Within r²SCAN, an O atom (bonded to 1 In, 1 Ga and 1 Zn at 1.83 to 2.07 Å) in amorphous InGaZnO4 of low density (5.24 g/cm³) (defect-free, quenched sample 7) (remark: such values missed their lab check; a learned potential made the glass) is found to have a quadrupole coupling C_Q of ¹⁷O of 5.83 MHz and a field-gradient asymmetry η of 0.04.
An O atom (bonded to 1 In, 1 Ga and 1 Zn; 2.58 Å from the defect) at an O vacancy holding one H (charge +1; as H on metal; the missing O was bonded to 3 In and 1 Ga; nearest metals In at 2.0 Å, In at 2.2 Å, In at 2.3 Å, Ga at 2.8 Å and Zn at 3.2 Å) in amorphous In-Ga-Zn oxide (In:Ga:Zn = 3:1:2) was studied in r²SCAN (remark: such values missed their lab check; a learned potential made the glass), where its quadrupole coupling C_Q of ¹⁷O equals 4.56 MHz and its field-gradient asymmetry η equals 0.35.